DFT results

1. bare Ru(0001) surface, bis(cyclopentadienyl)dimethylhafnium adsorbed on a full inhibitor layer of trimethoxy(propyl)silane (bound by Si(nPr)(OMe)3 → SiC6H15O3* + ½ H2; 1.9 per nm²), 1.57 nm² cell, gas at 10 Pa: transition-state theory on r²SCAN+rVV10 (remark: not checked against measurements; with estimated vibrations) log10 of the equilibrium fractional coverage by the intact molecule, ignoring reactions (250 °C) -8.2